First-principles data

According to transition-state theory on r²SCAN+rVV10, bis(ethylcyclopentadienyl)ruthenium adsorbed on a full inhibitor layer of butylphosphonic acid (bound by BuPO3H2 → PC4H10O3* + ½ H2; 5.4 per nm²) on bare W(110) (1.48 nm² cell) (remark: not checked against measurements; with estimated vibrations) has a log10[k_des,mol (s⁻¹)] at 150 °C of 12.5.
At the HSE06 + Boltzmann transport with a constant relaxation time level, beta-LiPb (Pm-3m) (r2SCAN structure) (remark: the same calculation in r2SCAN missed its lab check on Hall coefficients for a constant mean free path; the lattice has imaginary phonons at 295 K in one or more functionals) shows an ordinary R_H (295 K, B → 0) of -0.153 ×10⁻¹⁰ m³/C.
According to ωB97M-V//r²SCAN+rVV10, the etch reaction HfF4(s) + 2 CH4(g) → HfF2(CH3)2(g) + 2 HF(g) of HfF4 bulk (C2/c) (remark: only r2SCAN+rVV10 has a lab check's verdict) has an overall energy of reaction per atom etched of 7.33 eV.
At the ωB97M-V//ωB97X-D3(BJ) level, gaseous Al(CF3)Cl (name: chloro(trifluoromethyl)aluminium) shows an energy change of the cation on relaxation from the neutral geometry (with rearrangement) of -2.45 eV and an E(anion//anion) − E(anion//neutral) of -0.51 eV.
According to r2SCAN, substitutional As on Si sites at the MoSi2(110)/TiN(111) interface (tetragonal MoSi2, Ti-terminated TiN) (substituting on the most open Si site, one solute atom per 0.71 nm², matched at 4:9 surface cells, rotated by 0.1°, TiN strained by 0.9% and 0.6%) (remark: not checked against measurements; an idealized interface, with no sites tried inside the TiN) has an E_seg vs. substitutional solute in bulk MoSi2 (E_seg < 0: segregation favored) of -0.36 eV.
According to r²SCAN+rVV10, the reaction Hf* + F* + Si(CH3)3(OCH3)(g) → Hf(OCH3)* + SiF(CH3)3(g) at a top Hf atom (originally bonded to 5 F and 1 O) on amorphous HfO2 with 6.7 F per nm² (1.19 nm² cell) (remark: not checked against measurements; one patch of a glass that a learned potential made; the surface is metastable, as it has a lower form) has an energy of reaction for ligand uptake of -0.50 eV.
According to optB88-vdW//rev-vdW-DF2, RhCl(PF3)2 adsorbed on Rh(111) precovered with 5.1 C2H5 per nm² (1.57 nm² cell) (remark: a rough estimate, and no saddle) has a penetration barrier through the adlayer, relative to the gas-phase molecule of 0.27 eV.
At the rev-vdW-DF2 level, the reaction TaCl5* + AlH2* → TaCl4* + AlH2Cl* on Al-terminated Al3Ta(110) (remark: this method missed its lab check) shows an E_a relative to separately adsorbed reactants of 0.09 eV.
According to ωB97M-V//ωB97X-D3(BJ), gaseous ZrF(OH) (name: fluoro(hydroxo)zirconium) (remark: a ground state's spin is unsure; not a one-electron transition, so may not be a spectrum's first strong band) has a cation relaxation energy (E_relaxed − E_neutral geometry) of -0.19 eV.
At the LAK on r²SCAN geometries level, an In atom (bonded to 6 O; 3.38 Å from the defect) at an O vacancy holding one H (charge +1; as H on metal; the missing O was bonded to 1 In, 1 Ga and 1 Zn; nearest metals In at 1.9 Å, Ga at 2.3 Å, Zn at 2.4 Å, In at 2.8 Å and In at 3.4 Å) in amorphous InGaZnO4 (remark: such values missed their lab check, which had only other elements; a learned potential made the glass) shows a ¹¹⁵In NQCC (C_Q) of -206 MHz.
According to transition-state theory on rev-vdW-DF2//r²SCAN+rVV10, the reaction O-H* + SiMe2(nBu)(NMe2) → O-SiMe2(nBu)* + HNMe2 (SiMe2(nBu)(NMe2) = butyl(dimethylamino)dimethylsilane) on amorphous SiO2 with 4.1 OH per nm² (1.45 nm² cell, gas at 10 Pa) (remark: this method missed its lab check on sticking probabilities; one patch of a glass that a learned potential made; the slab has a lower form; with estimated vibrations) has an Arrhenius activation energy of the reaction from the adsorbed state at 250 °C of 0.71 eV, a base-10 logarithm of the unimolecular rate constant from the adsorbed state in s⁻¹ at 250 °C of 5.0, a base-10 logarithm of the reverse rate coefficient in s⁻¹ at 250 °C of 6.5 and a log10 of the reaction probability per surface collision at 250 °C of -4.0.
At the HSE06-D3(BJ)//r²SCAN+rVV10 with a ωB97M-V cluster correction level, the reaction Si2H6(g) → SiH3* + SiH3* (dissociative adsorption; SiH3 goes to the Si atom and SiH3 to the Sn atom) at the two atoms of one dimer (bare Si and bare Sn) on otherwise H-saturated Si(001)(2×1) (2.36 nm² cell) (remark: not checked against measurements; one fragment hasn't reached its own site; other bonds change too) shows an energy change on going from the separated reactants to the product of -0.67 eV.